Computed values

compound & space group & method & remark & result \\
\hline
TcFeAl & I4mm & r2SCAN meta-GGA & - & formation enthalpy -0.24 eV atom⁻¹ \\
cubic K2PdCl6 (111) covered by trigonal La2O3 (0001) & - & r2SCAN+rVV10 & - & ideal work of separation (W_sep) 0.619 J/m2; shortest nearest-neighbor distance across the interface 2.57 Å; interface dipole potential step ΔV -0.177 eV \\
orthorhombic Sr2Ta2O7 (010) covered by orthorhombic SnS (100) & - & r2SCAN+rVV10 & - & ideal work of separation (W_sep) 0.412 J/m2; shortest nearest-neighbor distance across the interface 2.57 Å; interface dipole potential step ΔV -0.0141 eV \\
HfSSe/PtSeS heterobilayer & - & r2SCAN+rVV10 with HSE06 band edges & - & CBO (top layer − the bottom layer) -0.208 eV \\
trigonal Se (10-10)/chalcopyrite CuBS2 (103) & - & r2SCAN+rVV10 with HSE06 band edges & - & VBO (film − the substrate) 0.0777 eV; CBO (film − the substrate) -1.08 eV \\
Pa-3 PtP2(110) on Pm-3m SrTiO3(110), fit 2 & - & r2SCAN+rVV10 & - & ideal work of separation (W_sep) 1.30 J/m2; shortest nearest-neighbor distance across the interface 2.14 Å; interface dipole potential step ΔV 0.985 eV \\
hexagonal WSe2 (0001) covered by tetragonal BaHI (001) & - & r2SCAN+rVV10 & - & ideal work of separation (W_sep) 0.210 J/m2; shortest nearest-neighbor distance across the interface 3.67 Å; interface dipole potential step ΔV -0.00182 eV \\
cubic LaAlO3 (100) covered by cubic SrHg (100), coincidence cell 3 & - & r2SCAN+rVV10 & this method failed a lab check: work of separation & ideal work of separation (W_sep) 2.25 J/m2 \\
P63/mmc Nb2AlC(0001) on P-31m SrSb2O6(11-20) & - & r2SCAN+rVV10 with HSE06 band edges & this method failed a lab check: a barrier's change between two metals on one substrate & n-type Schottky barrier height 0.857 eV; p-type Schottky barrier height 4.00 eV \\
P6222 NbSi2(10-10) on I-42d CuGaSe2(110) & - & r2SCAN+rVV10 & this method failed a lab check: work of separation & ideal work of separation (W_sep) 1.55 J/m2 \\
trigonal Nb2O9Sr3Zn & #164 & r2SCAN meta-GGA & - & magnetization M 0.00 μ_B/atom \\
MgBr2 on In2Se3-down & - & r2SCAN+rVV10 with HSE06 band edges & - & CBO (top layer − the bottom layer) 1.86 eV \\
trigonal MgAl2C2 (0001) covered by cubic VN (100) & - & r2SCAN+rVV10 & - & shortest nearest-neighbor distance across the interface 1.99 Å; interface dipole potential step ΔV 0.327 eV \\
B3 AlSb (110) covered by orthorhombic MgTi2O5 (001) & - & r2SCAN+rVV10 & - & ideal work of separation (W_sep) 0.716 J/m2; shortest nearest-neighbor distance across the interface 1.76 Å; interface dipole potential step ΔV -0.932 eV \\
SnS2/SnS heterobilayer & - & r2SCAN+rVV10 with HSE06 band edges & unreliable, as it has next to no gap & CBO (top layer − the bottom layer) -1.70 eV \\
β-Ga2O3/β-AlGaO3 interface on β-Al0.5Ga1.5O3(010) & - & a dielectric-dependent hybrid+SOC & - & CBO (second layer − the first layer) 1.10 eV; calculated band gap Eg of the first layer 5.16 eV; calculated band gap Eg of the second layer 6.26 eV \\
orthorhombic perovskite BaTiO3 (100) covered by D019 Ti3Al (0001) & - & r2SCAN+rVV10 & this method failed a lab check: work of separation & ideal work of separation (W_sep) 2.71 J/m2 \\
hexagonal MgTe (10-10)/cubic Mg2Si (111) & - & r2SCAN+rVV10 with HSE06 band edges & - & VBO (film − the substrate) -1.56 eV; CBO (film − the substrate) 1.01 eV \\
Ga0.25Al0.75As/GaSb0.125As0.875 interface on GaAs(001) & - & HSE06+SOC & - & CBO (second layer − the first layer) -0.253 eV; VBO (first layer − the second layer) -0.651 eV; calculated band gap Eg of the first layer 1.96 eV; calculated band gap Eg of the second layer 1.06 eV \\
P-3m1 Ta2C(0001) on C2/c V2Se9(110) & - & r2SCAN+rVV10 & - & shortest nearest-neighbor distance across the interface 2.49 Å; interface dipole potential step ΔV -0.0644 eV \\
TiN (100)/monolayer PtTe2 contact & - & r2SCAN+rVV10 & - & unrelaxed work of separation W_sep 0.800 J/m2; interlayer distance 3.01 Å; WF of the contact 2.86 eV; shift of the vacuum level caused by the 2D overlayer 1.48 eV \\
amorphous Al0.9Ca0.1O1.45 on GaN & - & r2SCAN with hybrid band edges & a learned potential made the glass & VBO (semiconductor − the insulator) 1.69 eV \\
t-ZrO2 (001) covered by 4H SiC (11-20) & - & r2SCAN+rVV10 & - & ideal work of separation (W_sep) 3.83 J/m2; shortest nearest-neighbor distance across the interface 1.67 Å; interface dipole potential step ΔV 0.608 eV \\
tetragonal Mo2N (101) covered by rhombohedral PdCoO2 (0001) & - & r2SCAN+rVV10 & - & ideal work of separation (W_sep) 5.46 J/m2; shortest nearest-neighbor distance across the interface 2.39 Å; ΔΦ (film relative to the substrate) 0.708 eV \\